Calculated properties

tetragonal ordered Hf0.5Zr0.5O2 [P-4m2], ε_[001] = -1%, uniaxial
functional: PET-OMAD-S (machine-learned potential)
lowest zone-center optical phonon frequency (negative if imaginary): 105.6 1/cm